Calculated properties

| Crystal | Space group | Theory | Remark | BaO–CaO mixing energy (Fm3̄m endmembers as reference) [meV/atom] |
|---|---|---|---|---|
| Ba3CaO4 | Pm-3m | PBEsol | doubtful: the cell and its end members may not have kept one structure | 121.0 |